The reaction H* + H* → H2(g) (recombinative desorption) at two top atoms that surface each other across a trough (Ge-H and Ge-H) on (110) face of silicon capped with hydrogen atoms (1.25 nm² supercell) was studied in transition-state theory on r2SCAN+rVV10 (remark: this method missed its lab check on barriers), where its log10 of k in 1/s for the activated step at a temperature of 400 °C equals 0.9, its log10 of k in 1/s for the activated step at a temperature of 600 °C equals 4.1, its log10 of k in 1/s for the activated step at a temperature of 800 °C equals 6.1 and its log10 of k in 1/s for the activated step at a temperature of 1000 °C equals 7.5.
Within transition-state theory on HSE06-D3(BJ)//r2SCAN+rVV10, the reaction PH2* + H* → PH* + H2(g) (elimination from an adsorbed fragment; the group's H leaves with the other site's H, and its P atom bonds to that site) at two neighbouring atoms of a step's edge (Si-PH2 and Si-H) on Si(001)-(2×1):H surface with SB steps of the nonrebonded type, bare only at the reaction site (4.73 nm² supercell) (remark: not checked against measurements) is found to have a log10 of k in 1/s for the activated step at a temperature of 400 °C of -3.5, a log10 of k in 1/s for the activated step at a temperature of 600 °C of 0.5, a log10 of k in 1/s for the activated step at a temperature of 800 °C of 3.0 and a log10 of k in 1/s for the activated step at a temperature of 1000 °C of 4.8.